DFT results

Calculations on CsLu2F7 (Cmmm) with r²SCAN yield an electron effective mass mn* (density of states) of 0.54 m_e, an effective density of states in the conduction band at 300 K of 9.8e+18 cm⁻³, a ΔE to next CB of 1.51 eV, an effective mass of holes of 6.2 m_e, a density-of-states mass md* for holes of 12 m_e and an effective DOS Nv (T = 300 K) of 1e+21 cm⁻³.

With r²SCAN+U, we obtain for Cr2P4O13 (No. 14) an electron effective mass mn* (density of states) of 4.2 m_e, an effective density of states in the conduction band at 300 K of 2.2e+20 cm⁻³, an energy offset of the next same-spin conduction band of 0.00 eV, an exchange splitting between the conduction band minima of the two spin channels of 0.94 eV, an effective mass of holes of 11 m_e and a density-of-states mass md* for holes of 8.8 m_e.

Calculations on Rb2Cu2Si8O19 (No. 11) with r²SCAN yield an electron effective mass mn* (density of states) of 23 m_e, an effective density of states in the conduction band at 300 K of 2.7e+21 cm⁻³, an energy offset of the next same-spin conduction band of 0.00 eV, a density-of-states mass md* for holes of 24 m_e, an effective DOS Nv (T = 300 K) of 3e+21 cm⁻³ and a separation of the two highest valence bands in the VBM spin channel of 0.00 eV.

With r²SCAN, we obtain for colquiriite LiCaAlF6 an electron effective mass mn* (density of states) of 0.59 m_e, an effective density of states in the conduction band at 300 K of 1.1e+19 cm⁻³, a ΔE to next CB of 1.25 eV, an effective mass of holes of 23 m_e, a density-of-states mass md* for holes of 36 m_e and an effective DOS Nv (T = 300 K) of 5.5e+21 cm⁻³.

Calculations on Cs5OCl2F (No. 36) with r²SCAN+rVV10 yield an electron effective mass mn* (density of states) of 0.42 m_e, an effective density of states in the conduction band at 300 K of 6.8e+18 cm⁻³, a ΔE to next CB of 0.59 eV, an effective mass of holes of 8.3 m_e, a density-of-states mass md* for holes of 13 m_e and an effective DOS Nv (T = 300 K) of 1.1e+21 cm⁻³.

Calculations on C24H38Br2NiO2P2 (No. 2) with r²SCAN+rVV10 yield an electron effective mass mn* (density of states) of 7.2 m_e, an effective density of states in the conduction band at 300 K of 4.8e+20 cm⁻³, a ΔE to next CB of 1.44 eV, a density-of-states mass md* for holes of 22 m_e, an effective DOS Nv (T = 300 K) of 2.5e+21 cm⁻³ and a splitting of the top two valence bands of 0.13 eV.

With r²SCAN, we obtain for K2Cd3F8 (C2/m) an electron effective mass mn* (density of states) of 0.61 m_e, an effective density of states in the conduction band at 300 K of 1.2e+19 cm⁻³, a ΔE to next CB of 3.30 eV, an effective mass of holes of 7.3 m_e, a density-of-states mass md* for holes of 7.8 m_e and an effective DOS Nv (T = 300 K) of 5.4e+20 cm⁻³.

Calculations on AgIn5Se8 (No. 111) with r²SCAN+rVV10 yield an electron effective mass mn* (density of states) of 0.13 m_e, an effective density of states in the conduction band at 300 K of 1.2e+18 cm⁻³, a ΔE to next CB of 1.19 eV, an effective mass of holes of 1.3 m_e, a density-of-states mass md* for holes of 5.3 m_e and an effective DOS Nv (T = 300 K) of 3e+20 cm⁻³.

Calculations on C30H26CuN4O4 (No. 2) with r²SCAN+rVV10 yield an electron effective mass mn* (density of states) of 12 m_e, an effective density of states in the conduction band at 300 K of 1e+21 cm⁻³, an energy offset of the next same-spin conduction band of 1.45 eV, an exchange splitting between the conduction band minima of the two spin channels of 1.45 eV, an effective mass of holes of 38 m_e and a density-of-states mass md* for holes of 8.1 m_e.

With r²SCAN+U+rVV10, we obtain for Na6MnI2Br6 (No. 225) an electron effective mass mn* (density of states) of 0.35 m_e, an effective density of states in the conduction band at 300 K of 5.3e+18 cm⁻³, an energy offset of the next same-spin conduction band of 0.19 eV, an effective mass of holes of 3.6 m_e, a density-of-states mass md* for holes of 3.8 m_e and an effective DOS Nv (T = 300 K) of 1.9e+20 cm⁻³.

With r²SCAN+U+rVV10, we obtain for HfVI6 (P-31m) an electron effective mass mn* (density of states) of 4.8 m_e, an effective density of states in the conduction band at 300 K of 2.6e+20 cm⁻³, an energy offset of the next same-spin conduction band of 0.22 eV, an effective mass of holes of 8.6 m_e, a density-of-states mass md* for holes of 12 m_e and an effective DOS Nv (T = 300 K) of 1e+21 cm⁻³.

With r²SCAN+rVV10, we obtain for RbYSnCl6 (P312) an electron effective mass mn* (density of states) of 3.6 m_e, an effective density of states in the conduction band at 300 K of 1.7e+20 cm⁻³, a ΔE to next CB of 0.06 eV, an effective mass of holes of 7.4 m_e, a density-of-states mass md* for holes of 7.8 m_e and an effective DOS Nv (T = 300 K) of 5.5e+20 cm⁻³.

With r²SCAN, we obtain for CuPO4 (No. 62) an electron effective mass mn* (density of states) of 1.2 m_e, an effective density of states in the conduction band at 300 K of 3.3e+19 cm⁻³, a ΔE to next CB of 0.18 eV, an effective mass of holes of 2.5 m_e, a density-of-states mass md* for holes of 6.6 m_e and an effective DOS Nv (T = 300 K) of 4.3e+20 cm⁻³.

Calculations on Fr4PoSe (P4/mmm) with r²SCAN+rVV10 yield an electron effective mass mn* (density of states) of 0.26 m_e, an effective density of states in the conduction band at 300 K of 3.3e+18 cm⁻³, a ΔE to next CB of 1.04 eV, an effective mass of holes of 2.5 m_e, a density-of-states mass md* for holes of 5.7 m_e and an effective DOS Nv (T = 300 K) of 3.4e+20 cm⁻³.

With r²SCAN+rVV10, we obtain for Sr2LaAgSe4 (No. 10) an electron effective mass mn* (density of states) of 0.85 m_e, an effective density of states in the conduction band at 300 K of 2e+19 cm⁻³, a ΔE to next CB of 1.06 eV, an effective mass of holes of 0.71 m_e, a density-of-states mass md* for holes of 1.3 m_e and an effective DOS Nv (T = 300 K) of 3.7e+19 cm⁻³.

Calculations on TlYIn2O6 (R3) with r²SCAN yield an electron effective mass mn* (density of states) of 0.26 m_e, an effective density of states in the conduction band at 300 K of 3.3e+18 cm⁻³, a ΔE to next CB of 3.49 eV, an effective mass of holes of 3.3 m_e, a density-of-states mass md* for holes of 7.4 m_e and an effective DOS Nv (T = 300 K) of 5e+20 cm⁻³.

With r²SCAN, we obtain for tetragonal GdNbO4 an electron effective mass mn* (density of states) of 9.9 m_e, an effective density of states in the conduction band at 300 K of 7.8e+20 cm⁻³, an energy offset of the next same-spin conduction band of 0.02 eV, an effective mass of holes of 3.1 m_e, a density-of-states mass md* for holes of 5.9 m_e and an effective DOS Nv (T = 300 K) of 3.6e+20 cm⁻³.

Calculations on C12H11N5O6S (No. 2) with r²SCAN+rVV10 yield an electron effective mass mn* (density of states) of 6.6 m_e, an effective density of states in the conduction band at 300 K of 4.2e+20 cm⁻³, a ΔE to next CB of 0.04 eV, an effective mass of holes of 8.4 m_e, a density-of-states mass md* for holes of 8.5 m_e and an effective DOS Nv (T = 300 K) of 6.2e+20 cm⁻³.

With r²SCAN+rVV10, we obtain for C8H10N14O4 (No. 2) an electron effective mass mn* (density of states) of 8.7 m_e, an effective density of states in the conduction band at 300 K of 6.5e+20 cm⁻³, a ΔE to next CB of 0.62 eV, an effective mass of holes of 2.1 m_e, a density-of-states mass md* for holes of 2.4 m_e and an effective DOS Nv (T = 300 K) of 9.3e+19 cm⁻³.

Calculations on RbInBr2 (P4/mmm) with r²SCAN+rVV10 yield an electron effective mass mn* (density of states) of 0.70 m_e, an effective density of states in the conduction band at 300 K of 1.5e+19 cm⁻³, a ΔE to next CB of 0.49 eV, an effective mass of holes of 0.34 m_e, a density-of-states mass md* for holes of 0.51 m_e and an effective DOS Nv (T = 300 K) of 9.2e+18 cm⁻³.

Calculations on KSrLaCl6 (P-31c) with r²SCAN+rVV10 yield an electron effective mass mn* (density of states) of 41 m_e, an effective density of states in the conduction band at 300 K of 6.6e+21 cm⁻³, a ΔE to next CB of 0.00 eV, an effective mass of holes of 5.3 m_e, a density-of-states mass md* for holes of 10 m_e and an effective DOS Nv (T = 300 K) of 8.1e+20 cm⁻³.

Calculations on Pb2CrTaO6 (No. 225) with r²SCAN+U yield an electron effective mass mn* (density of states) of 0.53 m_e, an effective density of states in the conduction band at 300 K of 9.8e+18 cm⁻³, an energy offset of the next same-spin conduction band of 0.01 eV, an effective mass of holes of 3.6 m_e, a density-of-states mass md* for holes of 5.7 m_e and an effective DOS Nv (T = 300 K) of 3.4e+20 cm⁻³.

Calculations on MgZrIrIn (No. 216) with r²SCAN yield an electron effective mass mn* (density of states) of 2.3 m_e, an effective density of states in the conduction band at 300 K of 8.8e+19 cm⁻³, a ΔE to next CB of 0.87 eV, an effective mass of holes of 0.72 m_e, a density-of-states mass md* for holes of 2.9 m_e and an effective DOS Nv (T = 300 K) of 1.2e+20 cm⁻³.

With r²SCAN, we obtain for KTP-type KSnO(PO4) an electron effective mass mn* (density of states) of 0.47 m_e, an effective density of states in the conduction band at 300 K of 8.2e+18 cm⁻³, a ΔE to next CB of 0.65 eV, an effective mass of holes of 4.0 m_e, a density-of-states mass md* for holes of 5.1 m_e and an effective DOS Nv (T = 300 K) of 2.9e+20 cm⁻³.

With r²SCAN+rVV10, we obtain for C16H28CuN4O14 (No. 2) an electron effective mass mn* (density of states) of 11 m_e, an effective density of states in the conduction band at 300 K of 9.1e+20 cm⁻³, an energy offset of the next same-spin conduction band of 0.94 eV, an exchange splitting between the conduction band minima of the two spin channels of 0.96 eV, an effective mass of holes of 8.6 m_e and a density-of-states mass md* for holes of 6.3 m_e.

With r²SCAN, we obtain for Ta2Pt3Se8 (No. 55) an electron effective mass mn* (density of states) of 0.70 m_e, an effective density of states in the conduction band at 300 K of 1.5e+19 cm⁻³, a ΔE to next CB of 0.21 eV, an effective mass of holes of 2.1 m_e, a density-of-states mass md* for holes of 3.1 m_e and an effective DOS Nv (T = 300 K) of 1.4e+20 cm⁻³.

With r²SCAN+rVV10, we obtain for TlIn2PaCl8 (No. 10) an electron effective mass mn* (density of states) of 23 m_e, an effective density of states in the conduction band at 300 K of 2.7e+21 cm⁻³, a ΔE to next CB of 0.18 eV, an effective mass of holes of 5.5 m_e, an in-plane hole effective mass m*h,∥ of 4.8 m_e and a density-of-states mass md* for holes of 7.3 m_e.

With r²SCAN, we obtain for Rb2Zn3F8 (No. 12) an electron effective mass mn* (density of states) of 0.54 m_e, an effective density of states in the conduction band at 300 K of 1e+19 cm⁻³, a ΔE to next CB of 3.35 eV, an effective mass of holes of 7.3 m_e, a density-of-states mass md* for holes of 8.9 m_e and an effective DOS Nv (T = 300 K) of 6.7e+20 cm⁻³.

With r²SCAN+rVV10, we obtain for C11H18N4O2S2 (No. 2) an electron effective mass mn* (density of states) of 11 m_e, an effective density of states in the conduction band at 300 K of 9.7e+20 cm⁻³, a ΔE to next CB of 0.16 eV, an effective mass of holes of 5.3 m_e, a density-of-states mass md* for holes of 5.3 m_e and an effective DOS Nv (T = 300 K) of 3e+20 cm⁻³.

With r²SCAN+rVV10, we obtain for La3Cu3Bi4 (No. 220) an electron effective mass mn* (density of states) of 0.45 m_e, an effective density of states in the conduction band at 300 K of 7.5e+18 cm⁻³, a ΔE to next CB of 0.00 eV, an effective mass of holes of 0.97 m_e, a density-of-states mass md* for holes of 3.9 m_e and an effective DOS Nv (T = 300 K) of 2e+20 cm⁻³.

With r²SCAN+U, we obtain for CoTeO4 (No. 14) an electron effective mass mn* (density of states) of 0.43 m_e, an effective density of states in the conduction band at 300 K of 7e+18 cm⁻³, an energy offset of the next same-spin conduction band of 0.99 eV, an effective mass of holes of 6.7 m_e, a density-of-states mass md* for holes of 11 m_e and an effective DOS Nv (T = 300 K) of 8.7e+20 cm⁻³.

With r²SCAN+rVV10, we obtain for GaCl3 (No. 12) an electron effective mass mn* (density of states) of 0.63 m_e, an effective density of states in the conduction band at 300 K of 1.2e+19 cm⁻³, a ΔE to next CB of 0.20 eV, an effective mass of holes of 4.1 m_e, a density-of-states mass md* for holes of 7.4 m_e and an effective DOS Nv (T = 300 K) of 5e+20 cm⁻³.